1. O_i at the (100) 180° domain wall in Pca2₁ HfO2, DW with inverted tetragonal pattern and registered polar layers, defect charge -2, at (0, 0, 0.5) in non-polar parent-cell coordinates, wall area per defect 51 Å²: r²SCAN+rVV10 (remark: not checked against measurements; the interstitial leaves its cage as the wall passes; the defect changes its form as the wall passes; uncorrected for its images' field, which can attract the wall) absolute domain-to-domain energy difference of the defect 0.001 eV
2. wz-AlN with V_Al at the 180° DW on (21-30), IDB* inversion domain boundary, kinks every 2½ unit cells, wall step by motion of these kinks, defect charge -3, 1 defect per 123 Å² of wall: PBEsol on r²SCAN+rVV10 geometries (remark: not checked against measurements; uncorrected for its images' field, which can attract the wall) absolute domain-to-domain energy difference of the defect 0.000 eV
3. Al dopant on the Hf site at the 180° (010) domain wall in orthorhombic Pca2_1 HfO2, tetragonal pattern kept, polar layers in register, -1% biaxial strain across the polar axis, charge -1, defect at (0, 0, 0) of the non-polar parent cell, one defect per 53 Å² of wall: HSE06 on r²SCAN+rVV10 geometries (remark: not checked against measurements; uncorrected for its images' field, which can attract the wall) absolute domain-to-domain energy difference of the defect 0.000 eV